Calculated properties

Q: What does r2SCAN with HSE06's shift give for amorphous SiSrON (35.8 at.% Si, 2.3 at.% Sr, 37.7 at.% O and 24.1 at.% N) (remark: a learned potential made the glass)?
A: The theoretical Tauc gap is 5.090 eV and the refractive index at 633 nm is 1.702.